Computed values

Within DFT-PBE, Mg$_{Zn}$ in B1 OZn (1 in 16) is found to have a calculated max. energy gap near E$_{F}$ of 0.806 eV and a calculated electronic gap between occupied and empty levels of 0.806 eV. Measurements on undoped OZn (hexagonal) find a band gap of 3.3 eV (4 K, direct).